Simulation summary

formula	case	method	total spin moment ms of the cell [Bohr magnetons]	largest single-site spin moment (m_max) [Bohr magnetons]
Heusler Co2FeSi	Sb replacing Si (Sb_Si), 1 in 8	r²SCAN	48.79	3.170